Calculated properties

compound	experimental value	method	computed band gap [eV]
spinel CuCr2Se4	band gap 0 eV (spinel, metallic, no gap)	PBEsol	0.00